[TASK] AlIn3S6 (Cm): effective mass of electrons = 0.44 m₀
[GGA-PBEsol] KAsTe₂ (R3m, No. 160): effective mass of electrons = 0.11 m₀
[LDA] Cu₂Al₂SSe₃ (C2, No. 5): effective mass of electrons = 0.15 m₀
[MS1] InSbS₃ (Cmc2₁, No. 36): effective mass of electrons = 0.37 m₀
[HSE] ZrTiSn₂C₄ (P3m1, No. 156) (remark: doubtful): effective mass of electrons = 0.50 m₀
[GGA-PBEsol] lithium aluminum disulfide (LiAlS₂) (I4̄2d, No. 122): effective mass of electrons = 0.43 m₀
[rev-vdW-DF2] Cs₂BaZn₂Se₃S (Cm, No. 8): effective mass of electrons = 0.25 m₀
[SCAN+rVV10] CsZnSbBr₄Cl₂ (C2, No. 5) (remark: doubtful): effective mass of electrons = 1.29 m₀
[HSE06+D3(BJ)] Bi₄Te₄SeS (P2/m, No. 10): effective mass of electrons = 0.09 m₀
[HLE16] Hf₂SnS₅Se (P3m1, No. 156): effective mass of electrons = 0.71 m₀
[HISS+SOC] Ca₄GeS₅ (I4, No. 79) (remark: doubtful): effective mass of electrons = 0.42 m₀
[r2SCAN+D3(BJ)] Ba4MgTe5 (R-3m): effective mass of electrons = 0.40 m₀
[r²SCAN] Ag2Ga2TeS3 (C2): effective mass of electrons = 0.15 m₀
[r²SCAN] Al₄InNPAs₃ (Cm, No. 8): effective mass of electrons = 0.16 m₀
[HSE] CdHg₂ZnTe₂S₂ (Cm, No. 8): effective mass of electrons = 0.08 m₀
[PBEsol+D3(BJ)] BaGa₂S₂Te₂ (Cccm, No. 66): effective mass of electrons = 0.42 m₀
[r²SCAN] Cs₂PdH₆ (Fm3̄m, No. 225): effective mass of electrons = 0.95 m₀
[GGA-PBEsol] Cs5AgBr4 (I4/mmm): effective mass of electrons = 0.41 m₀
[HSE] B₄NP₂As (R3m, No. 160): effective mass of electrons = 0.32 m₀
[GGA-PBEsol] BeCd₂Zn₅Se₈ (R3m, No. 160): effective mass of electrons = 0.09 m₀
[HSE] La2Sr2S3OCl2 (Pm): effective mass of electrons = 1.04 m₀
[GGA-PBEsol] KRbMg₂As₂ (P4mm, No. 99): effective mass of electrons = 0.13 m₀
[HSEsol] NaSrZnBi (F4̄3m, No. 216): effective mass of electrons = 0.20 m₀
[GGA-PBEsol] LaScF6 (Fm-3m) (remark: doubtful): effective mass of electrons = 4.89 m₀
[r²SCAN] CaMgTi₂O₆ (R3, No. 146): effective mass of electrons = 3.76 m₀
[r2SCAN+SOC] Cd4ZnSeTe4 (I-4m2): effective mass of electrons = 0.09 m₀
[r2SCAN+rVV10] SrSn₂N₂ (R3̄m, No. 166): effective mass of electrons = 0.45 m₀
[PBEsol+U] MgCdZn₃Se₅ (Imm2, No. 44): effective mass of electrons = 0.11 m₀
[GGA-PBEsol] Mg₂Cd₄S₅Se (Pmm2, No. 25): effective mass of electrons = 0.25 m₀
[GGA-PBEsol] Li4CaSb2 (R-3m): effective mass of electrons = 0.35 m₀
[SOGGA] SrGe₂Cl₆ (C2/m, No. 12): effective mass of electrons = 0.60 m₀
[TPSS] RbNaCdTe₂ (I4̄m2, No. 119): effective mass of electrons = 0.17 m₀